Simulation summary

Within TASK, a Si dangling bond (backed by two Si and one Ge, a centre of the Pb family) with B in place of the Si near the interface of SiO2 on Si0.75Ge0.25(001) coherently strained to Si (Si0.75Ge0.25 side of interface 1, d = 0.9 Å) (remark: one site in one model; shallow levels aren't counted) is found to have a stable charge state at the VBM of Si0.75Ge0.25 of 0.00 e and a thermodynamically stable charge state at EF = E_CBM in Si0.75Ge0.25 of -1 e.

N on Si's site near the interface of pseudomorphic Si0.75Ge0.25 on Si(001) (2.4 Å into the Si from interface 1, at a site bonded to 4 Si) was studied in HSE06 (remark: one site in one model; shallow levels aren't counted), where its stable charge state at the VBM of Si0.75Ge0.25 equals 1 e and its thermodynamically stable charge state at EF = E_CBM in Si0.75Ge0.25 equals -1 e.